Task: estimate the r²SCAN+rVV10 result for TiBrCl (R3m).
Answer: atomic volume 24.0 Å3/atom

Task: estimate the PET-OMat corrected by r²SCAN+U, by classical dynamics result for Rb2UO4 (I4/mmm) (element: O, temperature: 1200, vacancies: 2).
Answer: log10 of the O tracer diffusion coefficient (or its upper bound) at 1200 K with 2% O vacancies, from MD with a DFT-corrected potential -7.49 cm²/s, log O-ion conductivity (or upper bound) at 1200 K with 2% O vacancies -2.19 log₁₀ of S/cm and Arrhenius activation energy of oxygen diffusivity with 2% of oxygen sites unoccupied from MD simulations using a DFT-corrected machine-learning potential 0.81 eV

Task: estimate the DFT-r2SCAN result for LaThSe$_{2}$ (R$\bar{3}$m).
Answer: theoretical density 8.06 g/cm³, decomposition energy ΔE$_{d}$ (compound minus competing phases) 11 meV/atom, cohesion energy 5.71 eV/atom and DOS at E$_{F}$ 0.68 per eV per atom

Q: What does r²SCAN+rVV10 give for the (1 1 0) face of Y$_{2}$CdSe$_{4}$ (Pnma)?
A: The surface formation energy is 0.74 J/m2.

Task: estimate the r²SCAN, against HSE06's band edges result for interstitial hydrogen in NaInO$_{2}$ (R$\bar{3}$m).
Answer: formation energy of H_i⁺ at the VBM relative to H$_{2}$ gas -1.49 eV

Task: estimate the DFT-r2SCAN result for Cs$_{2}$Pb$_{2}$Ti$_{2}$O$_{7}$ (P$\bar{3}$m1).
Answer: theoretical density 5.32 g/cm³ and cohesion energy 5.20 eV/atom

Task: estimate the DFT-r2SCAN result for ZnGa23Nb5PO48 (P1) (remark: the magnetic order is undecided).
Answer: largest atomic magnetic moment 0.40 μB, saturation magnetization 0.01 T and energetic preference for ferromagnetism over the lowest-lying alternative ordering 0.0 meV per magnetic atom

Task: estimate the DFT-r2SCAN result for PbNbF6 (R-3m) (remark: with spin-orbit coupling).
Answer: decomposition energy ΔE$_{d}$ (compound minus competing phases) 89 meV/atom